| Formula | Space group | System | Theory | Conduction band minimum below the vacuum level [eV] | expt. |
|---|---|---|---|---|---|
| double perovskite Sr2YSbO6(010) surface | - | 11.7 Å thick layer | GGA-PBEsol | 3.43 | - |
| RbAgS3 | - | film, in (001) orientation,, with a thickness of about 10 Å, orientation given in the ordered crystal's own axes | HSE06 | 2.80 | - |
| TlCu3S2 | C2/m | (100) surface, 13.3 Å film | GGA-PBEsol | 3.86 | - |
| monoclinic HfO2(110) surface | No. 14 | 7.2 Å thick layer | LDA | 2.51 | HfO2 (phase not stated): electron affinity 2.7 eV |
| sphalerite-type CdSe(110) surface | - | 4.3 Å thick layer | PBE0@PBE | 3.27 | CdSe (hexagonal, P63mc): electron affinity 4.95 eV |
| BeP2(001) surface | No. 92 | 4.2 Å thick layer | MS2 | 3.86 | - |
| GeSc2Te4(100) surface | No. 119 | 14.6 Å thick layer | GGA-PBEsol | 4.33 | - |
| GdCuO2(11-20) surface | No. 166 | 5.4 Å thick layer | GGA-PBEsol | 2.17 | - |